DFT results

* Li4MoCrO8 (Amm2), -2.4% uniaxial strain along [010]: DFT-PBEsol (remark: doubtful) mean electron effective mass 4.75 electron masses